Within r²SCAN, GaAlBP₃ (space group Cm) is found to have a theoretical energy band gap of 1.15 eV.
Fe₂Pt₇ (space group Fmmm) was studied in HSE, where its cell volume per atom equals 14.8 Å3/atom.
Within GGA-PBEsol, La₂AlLuO₆ (space group Pm) (-1% uniaxial strain along [001]) is found to have a longest O bond length in the first coordination shell of 2.456 Å and a mean strain normal to the load axis of 0.281 %.
Within rVV10, C₁₀H₁₂N₂ (space group Cc) (at 2 GPa) (remark: doubtful: the cell isn't fully relaxed; without LO-TO splitting) is found to have a highest Γ-point phonon frequency of 3122 cm^-1.